DFT results

[GGA-PBEsol] V3AuN (Pm-3m): formation enthalpy = -0.70 eV/atom
[r2SCAN meta-GGA] Sc3ZrSi4 (Pmm2): mass density = 3.91 g/cm^3, energy relative to competing phases = 11 meV atom⁻¹, atomization energy per atom = 5.44 eV/atom, N(EF) = 0.50 per eV per atom
[r2SCAN+rVV10] NaMo3S6 (P6322): total magnetic moment per atom = 0.00 μB/atom
[r2SCAN meta-GGA] Pd2Be6B (Fm-3m): formation enthalpy = -0.07 eV/atom